Within PBEsol, Sr<sub>3</sub>SnGe<sub>2</sub>F<sub>18</sub> (space group Immm) is found to have a volume of 19.4 Å³ per atom.